Simulation summary

Calculations on Ru_i migration in wurtzite beryllium oxide [P6_3mc, hexagonal] (path: the lowest for long-range travel within one plane, charge +1) with HSE06 (remark: a rival form or path lies close; the supercell may bias an open shell's anisotropy; not checked against measurements) yield a lowest eigenvalue of the saddle-point elastic dipole tensor relative to the orientation-averaged ground state (positive for lattice expansion) of -12.5 eV, an intermediate principal component of the activation elastic dipole, saddle point minus orientation-averaged ground state (positive if it expands the crystal) of 0.2 eV and a ΔP_max, largest principal elastic dipole of the transition state after subtracting the orientation-averaged ground-state dipole (positive for dilatation of the crystal) of 8.9 eV. With r²SCAN, we obtain for B_i migration in quartz-type germanium dioxide (path: the lowest for long-range travel along one line, charge +3) (remark: depends on the cell's size; a rival form or path lies close; not checked against measurements) a lowest eigenvalue of the saddle-point elastic dipole tensor relative to the orientation-averaged ground state (positive for lattice expansion) of -4.2 eV, an intermediate principal component of the activation elastic dipole, saddle point minus orientation-averaged ground state (positive if it expands the crystal) of 0.7 eV and a ΔP_max, largest principal elastic dipole of the transition state after subtracting the orientation-averaged ground-state dipole (positive for dilatation of the crystal) of 5.0 eV. Calculations on migration of the S_As–V_As pair in zinc-blende gallium arsenide (path: the lowest for long-range travel, charge -2) with r²SCAN (remark: a rival form or path lies close; this method missed its lab check) yield a lowest eigenvalue of the saddle-point elastic dipole tensor relative to the orientation-averaged ground state (positive for lattice expansion) of -22.0 eV, an intermediate principal component of the activation elastic dipole, saddle point minus orientation-averaged ground state (positive if it expands the crystal) of 2.1 eV and a ΔP_max, largest principal elastic dipole of the transition state after subtracting the orientation-averaged ground-state dipole (positive for dilatation of the crystal) of 6.3 eV. Calculations on migration of the Ni_Pt–V_Pt pair in Pt (platinum) [Fm-3m, cubic] (path: the lowest for long-range travel) with RPBE (remark: a rival form or path lies close; the same calculation in PBEsol missed its lab check) yield a lowest eigenvalue of the saddle-point elastic dipole tensor relative to the orientation-averaged ground state (positive for lattice expansion) of 0.5 eV, an intermediate principal component of the activation elastic dipole, saddle point minus orientation-averaged ground state (positive if it expands the crystal) of 1.6 eV and a ΔP_max, largest principal elastic dipole of the transition state after subtracting the orientation-averaged ground-state dipole (positive for dilatation of the crystal) of 7.7 eV.